DFT results

Task: estimate the LAK ΔSCF on r²SCAN geometries result for a Ga atom (neighbours O at 1.80, 1.81 and 1.86 Å; H at 1.67 Å; nearest metal Zn at 3.05 Å; 1.67 Å from the defect) at an O vacancy holding two H (charge +2; as one H on metal and a hydroxyl; the missing O was bonded to 2 In, 1 Ga and 1 Zn; nearest metals Ga at 1.9 Å, Zn at 2.1 Å, In at 2.3 Å, In at 2.5 Å and Zn at 3.3 Å) in amorphous phase of InGaZnO4 (3 K/ps quench) (remark: not checked against measurements; a learned potential made the glass; without the cell's charged background, about 0.2 eV higher per unit of positive charge).
Answer: core-electron binding energy shift ΔCEBE of Ga 2p from the Ga mean in the defect-free film 0.44 eV